| compound | symmetry | system | method | result |
|---|---|---|---|---|
| In5 N2 P2 Sb1(100) | I-4m2, No. 119 | 5.9 Å thick film | PBEsol | average DOS within approximately ±0.2 eV of the Fermi level 0.139 states/eV per atom |
| Ag2 Al1 Ga1 Y1 | P4/nmm, No. 129 | - | PBEsol | average DOS within approximately ±0.2 eV of the Fermi level 0.531 states/eV per atom |
| Sn1 Zr2 | - | (100) slab, slab thickness of about 8 Å | r2SCAN | average DOS within approximately ±0.2 eV of the Fermi level 1.235 states/eV per atom |
| Al1 Cu2 Ni1(100) | I-4m2, No. 119 | 3.6 Å thick film | r2SCAN | average DOS within approximately ±0.2 eV of the Fermi level 0.532 states/eV per atom |
| Sc2Te | - | (100) film, about 8 Å thick, with Hf for the outermost Sc | LDA | average DOS within approximately ±0.2 eV of the Fermi level 1.433 states/eV per atom |
| B2 Co2 Sm1 | I4/mmm, No. 139 | - | PBEsol | average DOS within approximately ±0.2 eV of the Fermi level 1.838 states/eV per atom; DOS spin polarization near E_F 78.43 %; highest spin moment of any atom 5.440 μB |
| Ga1 Ti3 | - | (111) slab, slab thickness of about 9 Å | vdW-DF-cx | average DOS within approximately ±0.2 eV of the Fermi level 1.480 states/eV per atom |
| Ag2 Al1 Cu1 Sc4(11-20) | R-3m, No. 166 | 9.5 Å thick film | r2SCAN | average DOS within approximately ±0.2 eV of the Fermi level 0.746 states/eV per atom |